crystal	symmetry	system	method	remark	result
hafnium silicon selenide	P4/nmm, no. 129	-	PET-OMAD-S (machine-learned potential)	-	Hill-averaged shear modulus GH 74.97 GPa; VRH-averaged elastic modulus E 184.8 GPa; C11 212.3 GPa; C12 84.11 GPa; C13 77.94 GPa; C33 148.2 GPa
MgAgSn	P6_3/mmc, no. 194	-	r²SCAN+SOC	doubtful: the cell is unstable against strain in DFT	C11 46.50 GPa; C12 93.83 GPa; C13 54.06 GPa; C33 69.53 GPa; C44 0.79 GPa
Ca2La4CoNi3	Cm, no. 8	ε_biax = +1% in the (001) plane	r²SCAN+SOC	-	calculated bandgap 0.00 eV
Sc4P3Se	Pm-3m, no. 221	-	r²SCAN	-	volume per atom 19.2 Å³ per atom